## La2W3O12 (space group Pbcn), neutral O vacancy, O-rich
r²SCAN results
E_f: 5.35 eV

## wulfenite (PbMoO4) (space group I41/a), neutral O vacancy (V_O), μ_O at the O-rich limit
HSE06 results
E_f: 4.65 eV

## Zr3CuN (space group Cmcm), neutral N vacancy, N-rich
r²SCAN results
E_f: 4.74 eV

## Mg2CdSe3 (space group Cc), neutral Se vacancy (V_Se), μ_Se at the Se-rich limit
r²SCAN results
E_f: 3.48 eV

## In2MoO6 (space group P42/mnm), neutral O vacancy (V_O), μ_O at the O-rich limit
r²SCAN results
E_f: 2.20 eV

## AgTaWO6 (space group R3), neutral O vacancy (V_O), μ_O at the O-rich limit
r²SCAN results
E_f: 4.59 eV

## Cd2GeSe4 (space group I-4), neutral Se vacancy (V_Se), μ_Se at the Se-rich limit
r²SCAN+rVV10 results
E_f: 2.14 eV

## CaScIn6 (space group P4/mmm), neutral Sc vacancy, Sc-rich
r²SCAN results
E_f: 1.51 eV

## SrAg2Al3 (space group P6/mmm), neutral Al vacancy (V_Al), μ_Al at the Al-rich limit
r²SCAN results
E_f: 1.33 eV

## AgCd2InSe4 (space group I-42m), neutral Se vacancy (V_Se), μ_Se at the Se-rich limit
r²SCAN+rVV10 results
E_f: 2.50 eV

## Fe5Pt6Ga (space group Immm), neutral Fe vacancy (V_Fe), μ_Fe at the Fe-rich limit
r²SCAN results
E_f: 1.02 eV

## Ca2Ru3O8 (space group C2/m), neutral O vacancy, O-rich
r²SCAN results
E_f: 3.30 eV